| Crystal | System | Method | Remark | Result |
|---|---|---|---|---|
| C2/c Ta6S(001) on P-6m2 WC(10-11) | - | r2SCAN+rVV10 | - | work of separation W_sep 5.19 J/m^2; shortest film–substrate distance 2.21 Å; Φ(Ta6S) − Φ(WC) -0.48 eV |
| AlSb(110) [F-43m]/SrNb2O6(010) [P21/c] | - | r2SCAN+rVV10 with HSE06 band edges | - | valence band discontinuity ΔEv (positive if higher in AlSb) 3.56 eV; conduction band discontinuity ΔEc (positive if higher in AlSb) 0.60 eV |
| I-42m Ag2BaGeS4(001) on Fm-3m GeTe(100) | - | r2SCAN+rVV10 | - | work of separation W_sep 0.35 J/m^2; shortest film–substrate distance 3.00 Å; dipole potential step across the interface 0.28 eV |
| Ag3Sb on a Si(001) substrate | - | r2SCAN with HSE06 band edges | this method failed its lab check | Ec − EF at the interface 0.58 eV; EF − Ev at the interface 0.54 eV |
| Ge2ON2(110) [Cmc21]/BaSiN2(010) [Cmce] | - | r2SCAN+rVV10 | - | work of separation W_sep 0.94 J/m^2; shortest film–substrate distance 1.87 Å; dipole potential step across the interface 2.20 eV |
| C_Si at the TiSi(111)/Si(001) interface | at a coverage of 1.12 × 10¹⁴ atoms cm⁻² | r²SCAN | another sort of site lies lower; an idealized interface; this method failed its lab check | energy of an interstitial in TiSi away from the interface, relative to the main interface site 1.01 eV; substitutional impurity energy on the silicon site in the bulk region of TiSi, referenced to the principal interface site 1.58 eV |
| TiTe2 contact to monolayer BiOBr | - | r2SCAN+rVV10 | - | ideal work of separation (unrelaxed) 0.215 J/m^2; interlayer distance 3.585 Å; work function Φ of the contact 5.016 eV; VL shift on addition of the two-dimensional layer -0.061 eV |
| Co_Ti substitutional defect at the Si(111)/C49-TiSi2(131) interface | at a coverage of 1.3 × 10¹⁴ atoms cm⁻² | HSE06 | another sort of site lies lower; a nearly equal site gives another shift; an idealized interface; the same calculation in r2SCAN failed its lab check | n-type Schottky barrier height 0.74 eV; Schottky barrier height to p-type material, φBp 0.41 eV |
| GaP(110) [F-43m]/Ga2AsP(100) [P-4m2] [zincblende (110)], coincidence cell 3 | - | r2SCAN+rVV10 with HSE06 band edges | this method missed its lab check | valence band discontinuity ΔEv (positive if higher in GaP) -0.35 eV; conduction band discontinuity ΔEc (positive if higher in GaP) 0.11 eV |
| Sr0.5Ca0.5Zr0.75Ti0.25O3/Ba0.5Sr0.5TiO3, coherently strained to (001)-oriented Sr0.5Ca0.5Zr0.75Ti0.25O3 | - | a dielectric-dependent hybrid with spin–orbit coupling | - | valence band discontinuity ΔEv (positive if higher in Sr0.5Ca0.5Zr0.75Ti0.25O3) -0.684 eV; calculated Eg(Sr0.5Ca0.5Zr0.75Ti0.25O3) 4.876 eV; calculated Eg(Ba0.5Sr0.5TiO3) 3.195 eV |
| AuSn4(010) [Ccce]/YSi2(10-10) [P6/mmm] | - | r2SCAN+rVV10 | - | work of separation W_sep 1.30 J/m^2; shortest film–substrate distance 2.46 Å; Φ(AuSn4) − Φ(YSi2) -0.40 eV |
| Pd(001)/GaAs(001) interface with Te on the As site | at a coverage of 1.56 × 10¹⁴ atoms cm⁻² | r²SCAN | a lone dopant may differ; an idealized interface; this method failed its lab check on Si and Ge | n-type Schottky barrier height 0.44 eV; Schottky barrier height to p-type material, φBp 0.52 eV |